{"compound": "Hg4OF2", "space_group": "I-42d", "method": "a fit to the RPA's screening (on r2SCAN's bands)", "inverse range of the dielectric screening [Å⁻¹]": 1.25}
{"compound": "rhombohedral CsGeBr3", "space_group": "R3m", "method": "a fit to the RPA's screening (on r2SCAN's bands)", "inverse range of the dielectric screening [Å⁻¹]": 1.11}
{"compound": "chalcopyrite AgInS2", "space_group": "I-42d", "method": "a fit to the RPA's screening (on r2SCAN's bands)", "inverse range of the dielectric screening [Å⁻¹]": 1.23}
{"compound": "α-HgS", "method": "a fit to the RPA's screening (on r2SCAN's bands)", "inverse range of the dielectric screening [Å⁻¹]": 1.27}
{"compound": "Na2GeP2", "space_group": "Ibam", "method": "a fit to the RPA's screening (on r2SCAN's bands)", "inverse range of the dielectric screening [Å⁻¹]": 1.11}
{"compound": "ZnTe", "space_group": "F-43m", "method": "a fit to the RPA's screening (on r2SCAN's bands)", "inverse range of the dielectric screening [Å⁻¹]": 1.18}
{"compound": "AgHgAsS3", "space_group": "Cc", "method": "a fit to the RPA's screening (on r2SCAN's bands)", "inverse range of the dielectric screening [Å⁻¹]": 1.28}
{"compound": "hexagonal Li3P", "method": "a fit to the RPA's screening (on r2SCAN's bands)", "inverse range of the dielectric screening [Å⁻¹]": 1.13}